First-principles data

Compound & Space group & System & Theory & Remark & Magnetic moment per atom [Bohr magnetons per atom] & measured \\
\hline
TiAu2Cu & P4/mmm & (110) surface, 8.4 Å film & GGA-PBEsol & - & 0.20 & - \\
Zr$_3$Fe$_2$Ir (110) surface & P4/mmm, no. 123 & slab thickness = 4.5 Å & LDA & doubtful & 0.39 & - \\
MoIr$_2$Co (100) surface & I4/mmm, no. 139 & slab thickness = 5.7 Å & HSE & - & 0.69 & - \\
Co$_4$Pt$_4$Ni & I4/mmm, no. 139 & - & HSE & - & 1.15 & - \\
Mo$_3$MnAl$_2$C$_2$ (11-20) surface & P3m1, no. 156 & slab thickness = 7.4 Å & r²SCAN & - & 0.36 & - \\
Fe$_6$Co & - & slab model of the (11-20) surface, around 10 Å thick, {321} surface in the parent cubic setting, substitutional Mn on the outermost Fe sites & HSE & - & 2.84 & - \\
BaV$_2$F$_6$ (10-11) surface & P-31m, no. 162 & slab thickness = 14.3 Å & r²SCAN & not the ground state & 0.67 & - \\
HoMn$_2$Si$_2$ & I4/mmm, no. 139 & - & GGA-PBEsol & - & 1.44 & saturation moment per atom 1.33 μB (ThCr2Si2 type, powder, 4.2 K, at 20 kOe, Faraday method) \\
AmP (110) surface & Fm-3m, no. 225 & slab thickness = 10.0 Å & GGA-PBEsol & - & 3.00 & - \\
Cr4AlGeC2 & P-6m2 & (11-20) surface, 5.7 Å film & HSE & - & 1.34 & - \\
NiAgCu2 & R3m & (11-20) surface, 5.2 Å film & GGA-PBEsol & - & 0.09 & - \\
Ni$_2$Cu$_3$ & C2/m, no. 12 & - & HSE & - & 0.33 & - \\
CrSb3S8 & R-3m & - & MS0 & - & 0.16 & - \\
IrCo$_2$Ni & - & slab model of the (11-20) surface, ≈8 Å thick, Co → Ru substitution at the outermost Co sites & GGA-PBEsol & - & 0.94 & - \\
Ba$_2$CrNbO$_6$ & Fm-3m, no. 225 & - & PBEsol+U & not the ground state & 0.30 & - \\
Fe$_3$Co$_3$Pt$_2$Ni$_2$ (110) surface & P4mm, no. 99 & slab thickness = 3.9 Å & GGA-PBEsol & - & 1.58 & - \\
YTi$_2$Ga$_2$ (100) surface & I4/mmm, no. 139 & slab thickness = 8.0 Å & SCAN+rVV10 & - & 0.56 & - \\
NiC$_2$N$_2$Se$_2$ & C2/m, no. 12 & - & rev-vdW-DF2 & - & 0.29 & - \\
VCl3 & C2/m & sheet, 1 layer & LDA & - & 0.50 & - \\
TbAu2Si2 & I4/mmm & - & HSE & - & 1.16 & - \\
Hf2CrSi2 & P4/mbm & (100) surface, 12.8 Å film & r²SCAN & - & 0.48 & - \\
Mn2IrRh2PtAlGa & I212121 & - & r²SCAN & - & 1.15 & - \\
NiAu (001) surface & P4/nmm, no. 129 & slab thickness = 20.8 Å & GGA-PBEsol & - & 0.24 & - \\
Rb2ReI6 & Fm-3m & (111) surface, 19.4 Å film & GGA-PBEsol & not the ground state & 0.33 & - \\
Nb2Co3Sn & P63/mmc & (10-10) surface, 4.3 Å film & LDA & - & 0.21 & - \\
MnPtCuAl & - & slab model of the (110) surface, ≈11 Å thick, Al → Cd substitution at the outermost Al sites & HSE & - & 1.11 & - \\
Ti$_2$VSe$_6$ & C2/m, no. 12 & two-dimensional (2D) nanosheet, layer count 2 & optB88-vdW & - & 0.14 & - \\
CdCoOS & - & (100) film, about 11 Å thick (on the ordered crystal's own axes), with Zn for the outermost Cd & GGA-PBEsol & doubtful: the cells may differ in a second way, such as a distortion that only some of them made, so their differences needn't come from the stated change & 0.50 & - \\
(100)-oriented ThCr2Si2-type Fe2Ge2Tb surface & I4/mmm, #139 & thickness t = 7.9 Å & GGA-PBEsol & - & 1.74 & - \\
Sr$_3$Co$_2$O$_4$Cl$_2$ & - & slab model of the (101) surface, ≈8 Å thick, Co → Ni substitution at the outermost Co sites & HSE & doubtful: the run may have ended in a false, metastable or unconverged electronic or spin state & 0.39 & - \\
Hf$_6$VZn$_5$ (010) surface & Cmmm, no. 65 & slab thickness = 6.9 Å & r²SCAN & - & 0.20 & - \\
L12-ordered CoPt$_3$ (111) surface & - & slab thickness = 11.1 Å & optB86b-vdW & - & 0.73 & - \\